Compound & Space group & System & Method & Remark & Hole mobility in the photodiode [cm²/Vs] \\
\hline
Tm2O3 & Ia-3 & wavelength: 213, thickness: 1200, diameter: 40, bias: 3, gap: HSE06, bands: semilocal, hole mobility: 3.5 & a device simulation on DFT inputs & with an input set by hand & 3.5 \\